Simulation summary

According to DFT-r2SCAN, Ag8SeCl6 (space group R-3) has a mh* (ab plane) of 2.4 m_e and a hole effective mass along the c axis of 2.3 m_e.

At the r2SCAN shifted to the HSE06 gap level, the lithium barium aluminum oxide LiBa2AlO4 (space group P21/m) shows a static refractive index n(0) of 1.82, a clamped-ion dielectric permittivity ε(∞) of 3.30, an optical constant n at 589 nm of 1.84, a long-wavelength birefringence of 0.036, a birefringence value (Δn) at λ = 589 nm of 0.039 and a νd of 43.

According to r2SCAN+rVV10, C12H24B2F8Na5NdO21 (space group R32) has a mean F Bader volume of 15.6 Å^3.

At the r2SCAN+rVV10 level, the calcium scandium bismuth phosphide Ca2Sc2Bi2P (space group I4/mmm) shows a formation energy from the elements of -1.12 eV per atom.

According to DFT-r2SCAN, RaHg5 (space group P6/mmm) has a calculated band-gap energy of 0.00 eV.

According to DFT-HSE06, the yttrium scandium oxide YScO3 (space group R-3) has a calculated direct gap Eg^dir of 6.34 eV and a calculated band gap with SOC of 6.20 eV. When YScO3 (amorphous) is measured, the band gap is 6.0 eV (film).

At the DFT-r2SCAN level, the calcium yttrium selenide CaY4Se5 (space group R-3m) shows a C11 of 119 GPa, a C12 of 45.7 GPa, a C13 of 57.4 GPa, a C33 of 111 GPa, a C44 of 59.7 GPa and a C14 of 28.4 GPa.

At the r2SCAN+U level, the rubidium chromium uranium oxide Rb2CrU3O12 (space group R-3m) shows an abs(m_spin) on Cr (SOC) of 1.72 Bohr magnetons and a total spin magnetic moment with spin-orbit coupling of 2.01 μB per formula unit.

At the DFT-r2SCAN level, the lanthanum cobalt nitride La8Co2N (space group C2/m) shows a log-log slope of magnetic moment versus volume of 2.30 and an inverse volume compressibility of 22.8 GPa.

According to DFT-r2SCAN, 2H-LiTaSe2 (space group P63/mmc) has an electron DOS effective mass of 1.7 m_e, a CB effective density of states at 300 K of 5.5e+19 cm^-3, a ΔE to next CB of 0.54 eV, a hole effective mass mp* of 0.67 m_e, a mh* (DOS) of 0.67 m_e and an effective valence band density of states (300 K) of 1.4e+19 cm^-3.

At the r2SCAN + spin-orbit coupling level, Pb5TeO8 (space group P21/c) shows a r2SCAN Eg w/ SOC of 2.42 eV.

At the DFT-r2SCAN level, the Cu-Ga-Al compound Cu2GaAl2 (space group Pmmn) shows a CIELAB lightness of 83, an a* value of -1, a CIELAB b* of -3 and a colour coordinate C* (CIELAB) of 3.